Simulation summary

When P-4m2 Si3Ge with 1.9×10²⁰ C atoms/cm³ occupying 0.521% of the Si positions (ordered alloy, neutral dopants repeated periodically, site with 4 Si neighbors, r2SCAN lattice constants of the undoped host, site symmetry -42m, SOC neglected) is calculated with LAK on r2SCAN geometries (remark: not checked against measurements; another form is close in energy, and other methods may prefer it), the number of mobile carriers per dopant in the bands of the host is 0.00. When a random distribution of interstitial oxygen in cobalt monosilicide (CoSi) [P2_13] (c = 6.2/100 per lattice site, FM starting guess, static ions, averaged over current directions, 1/ρ = 1/ρ_↑ + 1/ρ_↓) is calculated with LDA + Kubo-Greenwood on PBEsol geometries (remark: not checked against measurements; spin mixing could raise it; unreliable and perhaps mostly an artifact, as the method gives even the perfect crystal a sizable resistivity; the host has few or slow carriers, so it may be off severalfold), the residual electrical resistivity is 419 μΩ cm and the residual resistivity per unit defect concentration is 67 μΩ cm per % of sites.